Calculated properties

| Formula | Space group | Case | Theory | Remark | Result |
|---|---|---|---|---|---|
| reaction Ru(C2H5)Cp(CO)2* + O* → Ru(C2H4)Cp(CO)2* + OH* on Ru(10-11) | - | - | r2SCAN+rVV10//rev-vdW-DF2 | this method puts whole depositions too far uphill; a ligand is bound by another atom than usual; an adsorbate's ring lies on the surface, and has nearly left its metal | reaction energy at infinite separation of the adsorbed species -1.21 eV |
| β-Si3N4(0001) surface with 6.0 NH2/nm² and 6.0 NH/nm² | - | reaction N-H* + Ni(iPr-amd)2 → N-Ni(iPr-amd)* + HiPr-amd (first ligand exchange; iPr-amd = N,N'-diisopropylacetamidinato), in-plane supercell area 1.50 nm² | transition-state theory on ωB97M-V//r2SCAN+rVV10 | r2SCAN+rVV10 missed its lab check on barriers; a higher saddle may lie on the way; a spin crossing wasn't calculated; the products lie above the transition state | log10 of the surface reaction rate constant in s⁻¹, starting from the adsorbed state, at 100 °C 7.5; log10 of the surface reaction rate constant in s⁻¹, starting from the adsorbed state, at 200 °C 8.7; log10 of the surface reaction rate constant in s⁻¹, starting from the adsorbed state, at 300 °C 9.4; log10 of the surface reaction rate constant in s⁻¹, starting from the adsorbed state, at 400 °C 10.0 |
| alpha-Al2O3 | R-3c | interstitial Ta, charge -1, spin 1, about C1 symmetry, nucleus: Al with 4 O at 1.81 to 1.91 Å, 2.34 Å from the atom with the most spin | HSE06 | this charge is never the stable one; the ground state is unsure; the isotropic part lacks core polarization | isotropic component of the aluminum-27 hyperfine interaction -31.7 MHz; axial part b of the aluminum-27 hyperfine interaction (A∥ = A_iso + 2b) -1.21 MHz |
| α-cristobalite SiO2(101) with 4.9 single silanols per nm² | - | gain peak (mostly the bend of OH bonded to Si; the lower in wavenumber of 2 such) in the infrared difference spectrum (after less before, reacting groups only, field normal to the surface, 20 cm-1 line width) of the step O-H* + SiMe3(NEt2) → O-SiMe2(NEt2)* + CH4, 1.6 nm² cell | r2SCAN+rVV10 | such values missed their lab check in r2SCAN+rVV10; the product may have lower forms | harmonic frequency ω 1037 1/cm |
| wurtzite ZnO | - | pair made of nitrogen on the oxygen site and silver on the zinc site, defect charge -1, electron spin 1/2, point symmetry close to C_3v | r2SCAN on HSE06 geometries | - | net unpaired spin on all silver atoms combined 0.24 electrons; net unpaired spin on all nitrogen atoms combined 0.54 electrons; net unpaired spin on all oxygen atoms combined 0.17 electrons; net unpaired spin on all zinc atoms combined 0.06 electrons |
| aqueous conversion of [WO2(C2H2O3)(OH)2]²⁻ (distorted octahedral, singlet, ligand bound by 1 alcohol O and 1 carboxyl O) to [WO3(C2H2O3)(H2O)]²⁻ (octahedral, singlet, ligand bound by 1 alcohol O and 1 carboxyl O) | - | balanced by liquid water; ligand, in any protonation state: glycolate | PBE0-D3(BJ)/SMD//B3LYP-D4 with no outer waters | not checked against measurements | ΔG°(25 °C) 5.2 kJ mol⁻¹ |
| SiO2 on Si0.75Ge0.25(110) strained to Si | - | Si dangling bond (backed by three Si, a centre of the Pb family) near the interface, 0.9 Å into the Si0.75Ge0.25 from interface 1, total charge +1, reaction: Si-H → bare Si + H in a nearby bond | r2SCAN | one path at one site in one model; the same calculation in HSE06 missed its lab check | E_TS − E_FS 0.69 eV |
| 0.5 ML O(3-fold hollow)/W(110)-(2×1) | - | Ti atom (in C6H18N3Ti; bonded to 3 N, and to 2 O of the surface) of the adsorbed product of the step Ti(NMe2)4 → Ti(NMe2)3* + NMe2*, at a coverage of 0.88/nm² | PBEsol ΔSCF on r2SCAN+rVV10 geometries | not checked against measurements; the product may have lower forms; less sure for a transition metal in a compound | core-level Ti 2p3/2 binding-energy shift (relative to Ti bonded to 4 N in gaseous Ti(NMe2)4, after adding the adsorbate-free surface's work function) 0.00 eV |
| bare RuAl(110) | - | surface Ru atom (bonded to 6 Al and 4 Ru, and to C of the adsorbate; 0.1 Å above the adsorbate-free surface's top heavy atom) beside intact adsorbed NiCp2, coverage 1.00 per nm² | r2SCAN+rVV10 | partly dissociated, with a bond stretched by over 18% | shortest Ru–Al bond length 2.54 Å; max. Ru-Al bond distance 2.66 Å; smallest bond length d(Ru–Ru) 2.84 Å; length of the longest ruthenium–ruthenium bond 3.07 Å; interatomic distance of the Ru-C bond (substrate to adsorbate) 2.23 Å |
| gaseous Sn(NH2)4 | - | name: tetraamidotin | binary-encounter-Bethe (BEB) theory on Hartree-Fock orbitals with an ωB97M-V threshold | this method missed its lab check | peak electron-impact total ionization cross section (TICS) 13.9 Å² |
| Nb4N3 | I4/mmm | interstitial Cl, most stable site, Cl next to 6 Nb and 12 N, Cl taken from Cl2 gas | r2SCAN | not checked against measurements | solution energy E_sol excluding zero-point energy 2.50 eV; dissolution energy including zero-point vibrational energy 2.54 eV |
| O-vacancy defect near the interface of an amorphous ZrO2 film on amorphous Al2O3 | - | 3-coordinated site (all Al) in amorphous Al2O3, 1.9 Å away from interface 1 | HSE06 | one site in one model; one charge is only metastable; the glass itself may hold the carrier; includes a wider rearrangement of the stack; not converged with the cell's size; a lower structure may be missing; this method missed its lab check; includes rebonding | Franck–Condon (vertical) transition level from charge +1 to +2, above E_v of a-ZrO2 0.89 eV; lattice relaxation energy following the vertical +1 → +2 transition 5.12 eV; mass-weighted displacement ΔQ between charge states +2 and +1 22.4 amu^½ Å |